Simulation summary

| Compound | Symmetry | Functional | Remark | Result |
|---|---|---|---|---|
| Sr$_5$Zn$_4$ | No. 12 | r2SCAN | - | elastic constant C$_{11}$ 20.8 GPa; elastic constant C$_{12}$ 18.2 GPa; elastic constant C$_{13}$ 16.6 GPa; elastic constant C$_{22}$ 27.8 GPa; elastic constant C$_{23}$ 22.1 GPa; elastic constant C$_{33}$ 26.0 GPa |
| In4AsSe3 | I4/mmm | r2SCAN+rVV10 | - | occupied As 4p band center relative to the Fermi level -3.25 eV; occupation n_4p per Se atom 4.5; occupied Se 4p band center relative to the Fermi level -3.98 eV |
| NiPt$_2$In$_4$ | No. 166 | r2SCAN | - | shear modulus μ 21.4 GPa; Young's modulus 60.0 GPa; Poisson's coefficient ν 0.40; crystallographic density D$_x$ 10.6 g cm⁻³; bulk modulus under hydrostatic loading 104 GPa; A$_U$ 1.9 |
| SrPdBi$_3$ | No. 31 | r2SCAN+rVV10 | - | volume-normalized absorption cross section of a small nanosphere in water (400–700 nm) 17 μm²/μm³; volume-normalized absorption cross section of a small nanosphere in water (700–1350 nm) 6.2 μm²/μm³ |
| Mg2Zn4Ga3 | P-1 | r2SCAN | - | occupation n_3d per Zn atom 10; occupied Zn 3d band center relative to the Fermi level -8.01 eV; occupation n_4s per Ga atom 1.5; occupied Ga 4s band center relative to the Fermi level -6.70 eV; occupation n_4p per Ga atom 3.2; occupied Ga 4p band center relative to the Fermi level -3.53 eV |
| YCo3Si7 | R-3c | r2SCAN | - | unscreened free-electron (Drude) plasma energy 2.00 eV; minimum Drude plasma frequency over polarization directions 1.41 eV; lowest plasmon energy 19.46 eV; total solar absorptance of an opaque surface 49 %; daylight transmittance of a 10 nm film 18 %; energy width ΔE of the hyperbolic window 0.00 eV |
| Sr$_2$NiSi$_2$ | No. 12 | r2SCAN | - | elastic constant C$_{46}$ 13.2 GPa |
| Zr2Ru3Si4 | C2/c | r2SCAN | - | worst-axis ρ$_{0λ}$ 81.5 ×10⁻¹⁶ Ω m² |
| PmYNb$_2$O$_8$ | No. 82 | HSE06 | 4f levels left out | calculated energy band gap 5.53 eV |
| Mg$_3$Pd$_{12}$Bi | No. 123 | r2SCAN | - | average QTAIM atomic volume of Mg 5.4 Å³; average QTAIM atomic volume of Pd 18.1 Å³; average QTAIM atomic volume of Bi 18.2 Å³ |
| HfCo4Ni | F-43m | r2SCAN | - | E$_f$ -0.13 eV atom⁻¹ |
| FeNiRh | Imm2 | r2SCAN | - | average QTAIM atomic volume of Fe 10.1 Å³; average QTAIM atomic volume of Ni 11.6 Å³; average QTAIM atomic volume of Rh 15.8 Å³ |